Task: estimate the GGA-PBEsol result for the (001) surface of YbPtGe (space group Pnma) (3.7 Å film).
Answer: N(E) within ~0.2 eV of EF 3.131 states/eV per atom

Q: What does GGA-PBEsol give for a (110) slab of Ba3CuIn (space group C2/m) (8.4 Å thick film)?
A: The N(E) within ~0.2 eV of EF is 1.091 states/eV per atom.

Task: estimate the GGA-PBEsol result for a (11-20) slab of Ca2Mg2Cu (space group R-3m) (10.4 Å thick film).
Answer: N(E) within ~0.2 eV of EF 0.803 states/eV per atom

Task: estimate the r2SCAN+SOC result for a (010) slab of YScIr (space group Pnma) (12.7 Å thick film).
Answer: N(E) within ~0.2 eV of EF 0.824 states/eV per atom

Q: What does r2SCAN meta-GGA give for a (010) slab of Zr3TaN2 (space group Cmcm) (11.0 Å thick film)?
A: The N(E) within ~0.2 eV of EF is 0.650 states/eV per atom.

Q: What does r2SCAN meta-GGA give for a (0001) slab of FeCo4 (space group P-3m1) (20.2 Å thick film)?
A: The N(E) within ~0.2 eV of EF is 0.777 states/eV per atom, the near-EF spin polarization is -67.65 % and the highest spin moment of any atom is 2.854 μ_B.

Task: estimate the HSE06 hybrid DFT result for a (110) slab of Ba2SrCa (space group P4mm) (10.1 Å thick film).
Answer: N(E) within ~0.2 eV of EF 1.137 states/eV per atom

Q: What does GGA-PBEsol give for Ti4TaRu5 (space group P4/mmm) (remark: doubtful)?
A: The N(E) within ~0.2 eV of EF is 0.430 states/eV per atom.

Task: estimate the GGA-PBEsol result for PtPd2Te6 (space group R-3).
Answer: N(E) within ~0.2 eV of EF 0.485 states/eV per atom, Voigt–Reuss–Hill shear modulus 33.43 GPa, modulus of elasticity (Hill average) 86.00 GPa, elastic constant C11 136.2 GPa, elastic constant C12 51.99 GPa and elastic constant C13 43.94 GPa

Task: estimate the r2SCAN meta-GGA result for a (001) slab of YCu4 (space group I4/mmm) (8.9 Å thick film).
Answer: N(E) within ~0.2 eV of EF 0.545 states/eV per atom

Q: What does GGA-PBEsol give for the (100) surface of BaAuGe2 (space group Cmcm) (11.8 Å film)?
A: The N(E) within ~0.2 eV of EF is 0.539 states/eV per atom.

Q: What does rVV10 give for a (101) slab of Ti4Mo (space group I4/m) (8.7 Å thick film)?
A: The N(E) within ~0.2 eV of EF is 1.394 states/eV per atom.

Task: estimate the r2SCAN meta-GGA result for a (11-20) slab of RuPt2Au (space group R-3m) (8.3 Å thick film).
Answer: N(E) within ~0.2 eV of EF 1.351 states/eV per atom

Q: What does r2SCAN meta-GGA give for a (100) slab of V8Ni (space group I4/mmm) (13.0 Å thick film) (remark: doubtful: the cells may be in different spin or electronic states, so their differences needn't come from the stated change)?
A: The N(E) within ~0.2 eV of EF is 1.039 states/eV per atom.

Task: estimate the r2SCAN+rVV10 result for a (110) slab of Mg4ZnGa (space group P4/mmm) (6.9 Å thick film) (remark: doubtful).
Answer: N(E) within ~0.2 eV of EF 0.450 states/eV per atom

Q: What does DFT-LDA give for a (110) slab of TaCoAl2 (space group P4/mmm) (10.0 Å thick film)?
A: The N(E) within ~0.2 eV of EF is 0.653 states/eV per atom, the near-EF spin polarization is -6.29 % and the highest spin moment of any atom is 0.430 μ_B.